Computed values

We ran PBEsol on YGaN2 in No. 115 (remark: without LO-TO splitting) and found that its highest Γ-point phonon frequency is 602 cm⁻¹. When CSiGe2 in No. 25 is calculated with HISS, the V/N is 15.5 Å³/atom. When MgCdVO4 in No. 8 is calculated with r2SCAN, the maximum local spin moment is 0.849 μB. We ran revM06 on NbRhGe in No. 216 and found that its calculated smallest valence-to-conduction band gap at the same k-point is 3.299 eV. When Nb2Pd in No. 69 (+1% biaxial strain in the (100) plane) is calculated with HSE06, the lowest q = 0 optical phonon frequency ν_opt (minus sign if imaginary) is 72.90 cm⁻¹. When Cd2SrWO6 in No. 12 is calculated with DD-RSH-CAM+SOC, the calculated smallest valence-to-conduction band gap at the same k-point is 4.545 eV. We ran PBEsol+DMFT on Ca3Ni2O5 in No. 71 and found that its largest long-lived d-shell local moment in the paramagnetic state is 1.740 μB and its highest instantaneous on-site magnetic moment of the d electrons is 1.822 μB. We ran PBEsol on CaBeAsH in P3m1 and found that its calculated band gap is 1.09 eV. We ran MACE-MPA-0 (machine-learned potential) on Ga2SbB2P5 in No. 8 (on the lattice of Ga2AlB2P5) and found that its lowest q = 0 optical phonon frequency ν_opt (minus sign if imaginary) is 41.24 cm⁻¹. When MgHg2Zn2Se5 in No. 44 is calculated with r2SCAN, the electron effective mass is 0.08 m₀. When manganese telluride in No. 119 is calculated with PBEsol, the calculated band gap is 1.00 eV. In the lab, MnTe (B8, P63/mmc) shows an optical gap of 1.3 eV. When B3P2Sb in Imm2 (+3.6% uniaxial strain along [100]) is calculated with PET-OMat-S (machine-learned potential), the elastic strain energy is 13.89 meV/atom and the σ_uniaxial (tensile > 0) is 8.820 GPa.